Compound, Case, Method, E_vac − EF [eV]
YbPb3, "(111) slab, thickness ~8 Å, In replacing the outermost Pb atoms", r2SCAN, 3.71